DFT results

Task: estimate the DFT-HSE06 result for CsRbNaAs (P63mc).
Answer: calculated min. direct gap 0.82 eV and calculated band gap with SOC 0.75 eV

Q: What does DFT-r2SCAN give for Sc3MgC (Pm-3m)?
A: The ⟨V_Bader⟩(Sc) is 14.4 Å³, the ⟨V_Bader⟩(Mg) is 34.3 Å³ and the ⟨V_Bader⟩(C) is 20.4 Å³.

Q: What does DFT-r2SCAN give for YPt7 (Fm-3m)?
A: The spectral reflectance R(λ) at 450 nm is 51 %, the spectral reflectance R(λ) at 550 nm is 62 %, the spectral reflectance R(λ) at 633 nm is 68 % and the spectral reflectance R(λ) at 650 nm is 71 %.

Q: What does DFT-r2SCAN give for La5Pd2Au5 (C2/m)?
A: The ⟨V_Bader⟩(La) is 22.6 Å³, the ⟨V_Bader⟩(Pd) is 22.7 Å³ and the ⟨V_Bader⟩(Au) is 29.9 Å³.

Q: What does r2SCAN+U+rVV10 give for KSrMn2Br8 (P-3)?
A: The J_s is 0.26 T and the spin polarisation at the Fermi level is 100 %.

Task: estimate the r2SCAN+rVV10 result for SrCaAu2Bi2 (P-3m1).
Answer: worst-axis ρ_0λ 577 ×10⁻¹⁶ Ω m²

Task: estimate the DFT-r2SCAN result for Sc3S4 (C2/m).
Answer: real part of the dielectric function at 633 nm 3.9 and ε_2 at 633 nm 0.78

Task: estimate the DFT-r2SCAN result for Ti3Ni2Ga3 (P-62m).
Answer: magnitude of the Ni quadrupole coupling constant 5.59 MHz, Ni NQR frequency ν_NQR (highest line) 2.79 MHz, principal component of the electric field gradient at the gallium site -5.79 ×10²¹ V/m², Ga quadrupolar asymmetry parameter η_Q 0.57, magnitude of the Ga quadrupole coupling constant 23.9 MHz and Ga NQR frequency ν_NQR (highest line) 12.6 MHz

Q: What does r2SCAN+rVV10 give for Li3OsBr8 (C222)?
A: The energy offset ΔE to the next same-spin valence band is 0.00 eV.

Q: What does DFT-r2SCAN give for SrAgAl (P21/c)?
A: The elastic constant C46 is 3.6 GPa.

Task: estimate the DFT-r2SCAN result for Rh4CuAl3 (R-3m).
Answer: D(E_F) 0.34 per eV per atom

Task: estimate the DFT-r2SCAN result for Ca2GaSi3 (Fmmm).
Answer: ⟨V_Bader⟩(Ca) 14.3 Å³, ⟨V_Bader⟩(Ga) 22.8 Å³ and ⟨V_Bader⟩(Si) 24.4 Å³

Task: estimate the DFT-r2SCAN result for Pm2(CN2)S2 (C2/m) (remark: 4f levels left out).
Answer: hull distance 0.0 meV per atom and density 4.98 g/cm³

Q: What does DFT-r2SCAN give for Ca3Ga2 (Immm)?
A: The bare conduction-electron plasma energy E_p is 3.39 eV, the minimum unscreened plasma energy over polarizations is 2.61 eV, the energy of the lowest plasmon mode is 11.64 eV, the plasmonic figure of merit −ε′/ε″ at 633 nm is 0.34, the solar absorptance α_s (opaque) is 44 % and the T_vis of a 10 nm film is 33 %.

Task: estimate the DFT-r2SCAN result for Bi2CuPdO6 (P21/c).
Answer: calculated bandgap 0.39 eV

Q: What does DFT-r2SCAN give for K3AgF6 (P21/c)?
A: The electron effective mass along the b axis is 7.8 mₑ, the m_e* along a is 9.8 mₑ and the m_e* (⊥ ab) is 43 mₑ.